Calculated properties

| Compound | Case | Functional | Remark | Isotropic ¹⁷⁷Hf hyperfine coupling a [MHz] | Axial ¹⁷⁷Hf hyperfine coupling b (A∥ = a + 2b) [MHz] |
|---|---|---|---|---|---|
| monoclinic hafnia | nitrogen-on-oxygen substitution neighboring a carbon-on-oxygen substitution (N_O–C_O), charge 0, spin 1/2, on the O site with 4 Hf at a mean 2.20 Å and the O site with 3 Hf at a mean 2.08 Å, about C1 symmetry, nucleus: Hf with 6 O at 2.02 to 2.36 Å and 1 C at 2.31 Å, 2.31 Å from the atom with the most spin | PBEsol on HSE06 geometries | this charge is never the stable one; the isotropic part lacks core polarization | -19.5 | 1.94 |